Computed values

According to r2SCAN+rVV10, the ligand transfer F* + HI → I* + HF, which hands I to the added Zr atom (originally bonded to 6 F) on β-ZrF4(100) with one added ZrF4 unit (1.54 nm² cell) has a I-Zr distance at the transition state (a bond that the reaction forms) of 3.12 Å, a H-F distance at the transition state (a bond that the reaction forms) of 1.30 Å, a H-I distance at the transition state (a bond that the reaction breaks) of 1.78 Å, a F-Zr distance at the transition state (a bond that the reaction breaks) of 2.05 Å and a lower bound on the transition state's imaginary frequency of 435 cm-1.